| compound | symmetry | case | theory | remark | result |
|---|---|---|---|---|---|
| fluorinated α-Al2O3(0001), with 15.3 F per nm² | - | reaction Al(hfac)3* → Al vacancy + Al(hfac)3(g) at a top Al atom (originally bonded to 3 O and 3 F), 1.37 nm² cell | RPBE//r2SCAN+rVV10 | not checked against measurements | energy to desorb the etch product -0.81 eV |
| ZrO2 | P42/nmc | interstitial Al | HSE | - | distance between Al and its nearest neighbor O in the +3 charge state 1.84 Å; distance between Al and its nearest neighbor O in the +1 charge state 1.80 Å |